First-principles data

trigonal Ni₂Al₃ (P-3m1, no. 164), Zr dissolved, Δμi ≤ 0 and vacancy E_f ≥ 0 as the only bounds on the rich limits, no limits from other compounds / optB86b-vdW on r2SCAN geometries (remark: the same calculation in r2SCAN missed its lab check; this route is in doubt) / Ni-rich equilibrium activation enthalpy of diffusion via V_Ni, with its most stable site as the zero of energy 6.33 eV / Q (V_Al mechanism, equilibrium, Ni-rich, from the most stable site) 2.35 eV / Q (V_Ni mechanism, equilibrium, Al-rich, from the most stable site) 2.23 eV / Al-rich equilibrium activation enthalpy of diffusion via V_Al, with its most stable site as the zero of energy 3.39 eV